DFT results

Calculations on the (11-20) surface of HgZnSSe (R3m) (8.1 Å film) with r²SCAN+D3(BJ) yield an electron affinity of 4.36 eV. Calculations on neutral Pb$_{i}$ in NaAuPbTe$_{2}$ (#2) (30-atom cell, μ$_{i}$ = μ$_{i}$(pure element)) with GGA-PBEsol yield a defect formation energy of 1.35 eV. Calculations on the (010) surface of CaLa2Ni4Ga2 (C2/m) (8.3 Å film) with r2SCAN meta-GGA yield a mean distance to the nearest neighbour of 2.498 Å, a distance between the film's outermost nuclei of 6.691 Å and a shortest distance between two atoms of 2.326 Å. Calculations on ordered In$_{0.5}$Al$_{0.5}$Se(001) surface (#15) (12.3-Å-thick slab) with PET-OMat-S (machine-learned potential) yield a surface energy of 0.35 J/m².